Simulation summary

Calculations on wurtzite Al0.67Sc0.33N with germanium substituted on 18.8% of cation sites and a compensating cation-vacancy concentration of 6.25% of cation sites (zero stress, one Al20Sc16Ge9N48 special quasirandom structure (SQS)) with HSE06 yield an open-circuit LA velocity along c, vL^D of 7.82 km/s. Calculations on w-GaN:Lu with Lu at 4.17% of cation sites (zero stress, one Ga46Lu2N48 special quasirandom structure (SQS)) with r2SCAN+rVV10 (remark: not checked against measurements) yield an open-circuit LA velocity along c, vL^D of 7.74 km/s. Calculations on w-Al0.75Sc0.25N:Ga with Ga at 8.33% of cation sites (zero stress, one Al32Sc12Ga4N48 special quasirandom structure (SQS)) with LDA yield an open-circuit LA velocity along c, vL^D of 8.85 km/s. With GGA-PBEsol, we obtain for wurtzite-structure AlN containing 8.33 at.% calcium and 8.33 at.% zirconium relative to total cations ((0001) thin film under -1% biaxial strain, one quasirandom Al40Ca4Zr4N48 supercell) (remark: not checked against measurements) an open-circuit LA velocity along c, vL^D of 9.38 km/s. Calculations on w-Al0.67Sc0.33N:B with B at 2.08% of cation sites (zero stress, one Al31Sc16BN48 special quasirandom structure (SQS)) with r2SCAN+rVV10 yield an open-circuit LA velocity along c, vL^D of 8.87 km/s. With HSE06, we obtain for wurtzite Al0.67Sc0.33N with Be on 18.8% of the cation sites and compensating vacancies on 6.25% of the N sites (zero stress, one Al23Sc16Be9N45 special quasirandom structure (SQS)) an open-circuit LA velocity along c, vL^D of 8.43 km/s. Calculations on wurtzite AlN with Lu on 8.33% of the cation sites ((0001) film at +3% biaxial strain, one quasi-random Al44Lu4N48 cell) with LDA (remark: not checked against measurements) yield an open-circuit LA velocity along c, vL^D of 8.68 km/s. With LDA, we obtain for w-ZnO:Ca with Ca at 25% of cation sites ((0001) thin film under -3% biaxial strain, one quasirandom Zn36Ca12O48 supercell) (remark: not checked against measurements) an open-circuit LA velocity along c, vL^D of 6.50 km/s.